First-principles data

Compound & Space group & Theory & E$_f$ [eV per atom] \\
\hline
monoclinic Ba6 S1 Se3 Te2 & #12 & r2SCAN+SOC & -2.28 \\